Calculated properties

ZnGeSb2 (space group Pmma); r2SCAN+rVV10; density ρ 5.65 g cm⁻³; signed distance to the hull of all other phases (positive above) 38 meV/atom; E_coh 2.84 eV/atom; total density of states (TDOS) at E_F 0.09 per eV per atom
lead zirconium oxide PbZr3O2 (space group P63/mmc); r2SCAN+rVV10; mean atomic volume 15.8 Å^3/atom
molybdenum gallium arsenide MoGaAs (space group Fdd2); r²SCAN; elastic shear modulus 84 GPa; elastic modulus (E) 211 GPa
Cu(OH)Br (space group P21/c); HSE06+D3; mean atomic volume 13.7 Å^3/atom
ruthenium rhenium oxide RuRe2O6 (space group P42/mnm); r²SCAN; density ρ 9.86 g cm⁻³; signed distance to the hull of all other phases (positive above) 112 meV/atom; E_coh 5.73 eV/atom; total density of states (TDOS) at E_F 0.29 per eV per atom
indium niobium oxide InNb2O6 (space group C2/m); r²SCAN; mean atomic volume 13.5 Å^3/atom
cobalt(IV) oxide (CoO2) (space group Fd-3m); r2SCAN+U; formation energy from the elements -0.78 eV/atom
barium chromium ruthenium hydride BaCrRuH6 (space group P43); r²SCAN; mean atomic volume 11.4 Å^3/atom
Mg2CoH7 (space group Fm-3m); r²SCAN; bulk modulus 87 GPa
Nb2SiO (space group P4/mmm); r²SCAN; density ρ 6.48 g cm⁻³; signed distance to the hull of all other phases (positive above) 335 meV/atom; E_coh 6.29 eV/atom; total density of states (TDOS) at E_F 0.55 per eV per atom
Cu3NiO4 (space group P4/mmm); r2SCAN+U; mean atomic volume 9.7 Å^3/atom
intermetallic Sc3MgFeCo (space group R3m); r²SCAN; largest site-resolved magnetic moment 2.73 μ_B; saturation magnetic polarisation J_s 0.17 T; absolute spin polarisation at the Fermi level 39 %; energy gain of the FM state over the most stable alternative spin configuration 7 meV per magnetic atom
calcium iron iridium silicide Ca2Fe3IrSi4 (space group P1), (001) facet; r²SCAN; work function 2.14 eV
ordered Hg0.5Zn0.5S (space group Pna21), light: 638, lifetime: 1, gap: HSE06, bands: semilocal, electron mobility: 549, hole mobility: 25; a device simulation on DFT inputs (remark: with an input set by hand); μ_n in the cell 549.0 cm2/V·s; hole mobility μ_p in the solar cell 25.0 cm2/V·s
zinc molybdenum oxide ZnMoO3 (space group C2/c); r2SCAN+U; altermagnetic (AM) stabilisation energy ΔE = min(E_non-AM) − min(E_AM) -41.0 meV per magnetic atom
Li4Ca2MgSi2N6 (space group C2/m); r²SCAN; bulk modulus 109 GPa